First-principles data

1. ordered Ag2SiSe0.5S0.5Te2 (Cm, no. 8): DFT (PBEsol) energy relative to the composition-weighted average of Ag2SiSeTe2 and Ag2SiSTe2 in their Cmc21 forms 0.729 meV per atom